Simulation summary

crystal  case  method  remark  core-level Si 2p binding-energy shift (relative to the mean line inside the 4H-SiC without the defect) [eV]
SiO2 (nitrided) on SiC (4H polytype, polar planes)  Si atom (bonded to 3 O at 1.59 to 1.65 Å and 1 N at 1.72 Å; 3.5 Å from the defect's centre; 1.7 Å into the amorphous SiO2 from the interface at the Si face (0001) of 4H-SiC) at interstitial H (charge +1; 1.4 Å into the amorphous SiO2 from the interface at the Si face (0001) of 4H-SiC) in a stack  HSE06 ΔSCF  atoms' shifts narrowly missed their lab check; one small model of the interface; the frozen core made Si's shifts 12% too large in test molecules; includes this model's interface dipole  2.40